Calculated properties

At the r2SCAN+SOC level, a (110)-oriented Ta4WRu surface in P4/mmm, no. 123 (4.5 Å film) shows a work function Φ of 4.52 eV.
According to DFT-r2SCAN, the (110) surface of Pd5Te in C2/m (9.2 Å film) has a work function Φ of 4.87 eV.
At the LDA+SOC level, a (0001)-oriented IrZn2Ge surface in P63/mmc, no. 194 (16.4 Å film) (remark: doubtful) shows a work function Φ of 4.14 eV.
At the DFT-PBEsol level, the (101) surface of Ag2In2Sn in P4/mbm (7.6 Å film) shows a work function Φ of 4.08 eV.